Simulation summary

Calculations on Sb substituting for Te in a sheet of HfZrS2Te2 (12.5% Sb) with DFT (r2SCAN) (remark: doubtful) yield a net magnetic moment of the simulation cell (spin only) of 0.333 Bohr magnetons and a largest on-site spin moment of 0.060 Bohr magnetons.

Calculations on a Mo_Sn center in ilmenite-type calcium tin oxide (substituted fraction x = 1/6) with vdW-DF-C09 yield a net magnetic moment of the simulation cell (spin only) of 2 Bohr magnetons and a largest on-site spin moment of 1.483 Bohr magnetons.

With DFT-PBEsol, we obtain for a N_O center (site 1 of 9) in La4LuScO9 [Cm, monoclinic] (substituted fraction x = 1/18) a net magnetic moment of the simulation cell (spin only) of 1 Bohr magnetons and a largest on-site spin moment of 0.701 Bohr magnetons.

Calculations on an As_S center (next to 2 La, 3 Tl and 1 Y) in LaYTl2S4 [P2/m, monoclinic] (substituted fraction x = 1/16) with r2SCAN+rVV10 yield a net magnetic moment of the simulation cell (spin only) of 1 Bohr magnetons and a largest on-site spin moment of 0.347 Bohr magnetons.

Calculations on a neutral As_i center in BeAs2 [P2_1/c, monoclinic] (calculated in a cell of 48 atoms) with SCAN+rVV10 yield a net magnetic moment of the simulation cell (spin only) of 1 Bohr magnetons and a largest on-site spin moment of 0.305 Bohr magnetons.

With vdW-DF-cx, we obtain for a neutral B vacancy in Na3BS3 [C2/c] (28-atom cell) (remark: doubtful) a net magnetic moment of the simulation cell (spin only) of 0.500 Bohr magnetons and a largest on-site spin moment of 0.205 Bohr magnetons.

With MGGAC, we obtain for a neutral V_Sr center in SrAg2SeTe [P3m1, trigonal] (calculated in a cell of 30 atoms) (remark: doubtful) a net magnetic moment of the simulation cell (spin only) of 0.363 Bohr magnetons and a largest on-site spin moment of 0.052 Bohr magnetons.

Calculations on a Ru_In center in InSiTe3 [P-31m, trigonal] (substituted fraction x = 1/6) with DD-PBE0 (remark: doubtful: the k-mesh, or the interpolation on it, may be too coarse) yield a net magnetic moment of the simulation cell (spin only) of 1 Bohr magnetons and a largest on-site spin moment of 0.164 Bohr magnetons.